DFT results

AlBN2 (#156) by PBEsol → elastic constant C33 641.7 GPa, elastic constant C44 118.7 GPa, Poisson's ratio (Hill average) 0.264, Vickers hardness (empirical estimate) 21.36 GPa, longitudinal speed of sound in a polycrystal 11.52 km/s, transverse speed of sound in a polycrystal 6.524 km/s
rutile-type silicon(IV) oxide by PBEsol → elastic constant C33 716.3 GPa, elastic constant C44 240.4 GPa, highest zone-centre vibration of the computed cell 926.0 cm⁻¹, Poisson's ratio (Hill average) 0.210, longitudinal speed of sound in a polycrystal 11.67 km/s, transverse speed of sound in a polycrystal 7.070 km/s [measured: C33 776 GPa (stishovite (rutile structure), 298 K), C44 252 GPa (stishovite (rutile structure), 298 K), Poisson's ratio 0.217 (stishovite), longitudinal speed of sound 11.771 km/s (stishovite, single crystal, 298 K, Hill average from single-crystal constants, Brillouin scattering), transverse speed of sound 6.898 km/s (stishovite, 298 K, ultrasonic pulse)]
β-lutetium orthoborate by PBEsol → elastic constant C33 171.1 GPa, elastic constant C44 69.29 GPa, Poisson's ratio (Hill average) 0.314, longitudinal speed of sound in a polycrystal 5.938 km/s, transverse speed of sound in a polycrystal 3.093 km/s, elastic Debye temperature 460.0 K
H2CdO2 (P-3m1) by PBE+D3(BJ) → elastic constant C33 56.28 GPa, elastic constant C44 18.06 GPa, Poisson's ratio (Hill average) 0.292